Q: What does r2SCAN give for one H atom captured in an O vacancy in a-InGaZnO_x (In:Ga:Zn = 3:1:2) (averaged across sites) (remark: a learned potential made the glass; not checked against measurements; the RPA puts such levels lower in energy; leaves out sites that trap nothing, so probably too deep for the whole film; some of its traps are shallow in r2SCAN, and may ionise in a larger cell)?
A: The (-/+) defect level below the bottom of the conduction band is -1.15 eV and the EC − ε(+1/-1) after any downhill hop in each charge state is -1.32 eV.

Task: estimate the r2SCAN molecular dynamics result for one impact of a neutral 15 eV He atom on bare W(100) (incident along the normal, on a line that passes 1.81 Å from W at the top and 1.89 Å from W at the top, slab at 0 K, depths below the host's highest atom, negative above it) (remark: one trajectory, not a mean).
Answer: potential energy gain after 301.3 fs 10.21 eV

Task: estimate the scalar-relativistic r2SCAN result for a neutral O atom interacting with a neutral La atom in vacuum (spin treatment: unrestricted, state: lowest found).
Answer: 2M_S at R = 0.2 Å 1, 2M_S at R = 0.25 Å 1, 2M_S at R = 0.3 Å 1, 2M_S at R = 0.4 Å 3, 2M_S at R = 0.45 Å 3 and 2M_S at R = 0.5 Å 3

Task: estimate the RPBE//rev-vdW-DF2 result for the reaction SiH4* → SiH3* + H* on Si-terminated tetragonal MoSi2(112) precovered with 12.1 O per nm² (1.24 nm² cell) (remark: the surface itself rearranges; the layer has a lower arrangement that the search missed; the barrier may be too high, as the path starts above the reactants' lowest state; the layer rearranges into a higher form than its reference, and a lower one may exist; may include a further rebuilding of the surface).
Answer: forward barrier Ea,fwd, referenced to the adsorbed reactant 1.11 eV and reverse Ea relative to isolated adsorbed products 1.02 eV

Task: estimate the r2SCAN+rVV10 result for the etch step *NH2 + *NH → *N + NH3(g) (NH3 forming from NH2 and a neighbouring NH; once the site has reacted with 3 HCl) on clean TiN(100) surface (1.16 nm² surface cell) (remark: the saddle covers only a later part of the step).
Answer: nitrogen-hydrogen distance in the transition-state geometry, for the bond that forms 1.51 angstrom, interatomic N-H distance in the activated complex (bond cleaved by the reaction) 1.19 angstrom, r‡(N-Ti), shorter of two cleaved bonds 2.05 angstrom, N-Ti distance at the transition state, a bond that the reaction breaks, longer of two 3.84 angstrom and lower bound on the imaginary-mode wavenumber of the transition state 888 cm^-1

Q: What does rev-vdW-DF2 give for the reaction C2H5* → CH3CH* + H* on Si-terminated ZrSi2(021) (axes c < a < b) (remark: not checked against measurements)?
A: The ΔE_rxn (species adsorbed separately) is 0.34 eV.

Q: What does r2SCAN+rVV10 give for vacancy-compensated Ba-doped Pca2₁ ZrO2, Ba on 6.25% of cation sites and vacancies on 3.12% of O sites (single-domain (001) epitaxial film at -2% in-plane biaxial strain, single Zr30Ba2O62 SQS, 1 ∥ long axis, 3 ∥ polarization defined relative to the fluorite phase) (remark: functionals disagree widely)?
A: The e33 (clamped-ion) is 0.57 C/m² and the piezoelectric tensor component e33, internal-displacement contribution is -1.67 C/m².

Task: estimate the r2SCAN-D4//ωB97X-D3(BJ) result for the gas-phase ion-pair formation e⁻ + GeCl3(StBu) → GeCl2(StBu)⁺ + Cl⁻ + e⁻ (remark: not checked against measurements).
Answer: thermochemical reaction threshold ΔE(0 K) 7.50 eV

Task: estimate the r2SCAN+rVV10 with HSE06 band edges result for the point defect N_i in trigonal tellurium (remark: an unsure finite-size correction; a lower state may be missing; a charge may not be stable; this method missed its lab check on levels).
Answer: ZPL (e⁻ capture at q = 0) 0.39 eV

Q: What does r2SCAN + spin-orbit coupling give for MgIn (space group P4/mmm) (remark: not checked against measurements)?
A: The electron-phonon coupling strength λ is 0.494, the λtr along the a axis is 0.435, the c-axis transport electron–phonon coupling constant is 0.449 and the Allen-Dynes logarithmic average phonon frequency is 10.6 meV.

Q: What does HSE06 on r2SCAN+rVV10 geometries give for an m-HfO2 (001) slab in vacuum (P21/c, 6 cation layers) (bare slab, in-plane cell relaxed, areas from the unrelaxed cell) (remark: this method missed its lab check; the k-mesh can miss a band edge)?
A: The ionisation energy I from bulk Ev (mean of top and bottom faces) is 8.79 eV.

Q: What does RPBE give for Si• with Ge, O and Si back bonds near the interface of HfO2/SiO2 on Si0.75Ge0.25(001) coherently strained to Si (0.6 Å into the Si0.75Ge0.25 from interface 1, the upper (001) face of Si0.75Ge0.25 against SiO2, total charge 0, reaction: Si-H + NH3 → Si-NH2 + H2) (remark: one path at one site in one model; an end point may not be fully relaxed; the products have a lower arrangement; not checked against measurements)?
A: The activation energy for the reverse reaction, Ea,r is 0.94 eV and the energy of the final state relative to the initial state is 2.80 eV.

Task: estimate the r2SCAN result for a Zn atom (bonded to 5 O; to 4 O without the defect; 2.40 Å from the defect) at interstitial H (charge -1; as a hydroxyl; nearest metals Zn at 2.4 Å, Zn at 2.4 Å, Ga at 3.1 Å, In at 3.4 Å and Ga at 3.4 Å) in amorphous In-Ga-Zn-O (In:Ga:Zn = 1:1:4) (remark: not checked against measurements; a learned potential made the glass; metals trap two of the electrons, and in HSE06 such forms are almost never as stable as charge +1; without the cell's charged background, about 0.2 eV higher per unit of positive charge; with the core hole its sign may differ).
Answer: Zn 1s binding energy shift without final-state effects, relative to the Zn average in the defect-free film -0.24 eV and Zn 1s BE shift (initial state only, same atom, defective minus pristine) -0.54 eV

Q: What does PBEsol ΔSCF on r2SCAN+rVV10 geometries give for a surface Ru atom (bonded to H and 9 Ru; level with the adsorbate-free surface's top heavy atom; one of 2 alike) beside reacted trisilylamine (split into H6NSi3 (on Ru) and 3 × H (on Ru)) on clean Ru(0001) (coverage = 0.99/nm2) (remark: its lab check passed, but had no case like this; other products may be lower)?
A: The Ru 3d5/2 core-electron binding energy (CEBE) from EF on a scale anchored to one measured line is 279.71 eV and the ΔBE(Ru 3d5/2) vs. the substrate peak is -0.28 eV.

Task: estimate the B2GP-PLYP-D3(BJ)//ωB97X-D3(BJ) result for gaseous WCl2(NH2)⁻ (triplet, anion of: amidodichlorotungsten) (remark: a ground state's spin is unsure).
Answer: relative electronic energy of the quintet state (triplet = 0) 0.18 eV

Q: What does PBE0-D3(BJ)/SMD//B3LYP-D4 give for the aqueous cleavage of the Si-Ge bond of SiF3-GeH3 (a cluster model of SiGe) by water (3 further explicit waters, in pure water, associative path) (remark: this method missed its lab check; the change with temperature is unreliable; ωB97M-V's barriers for Ge and SiGe are far above those from measured etch rates)?
A: The log₁₀(k_TST/s⁻¹) per bond (pure H₂O, 80 °C) is 0.5 and the log₁₀(k_TST/s⁻¹) per bond (pure H₂O, 160 °C) is 1.4.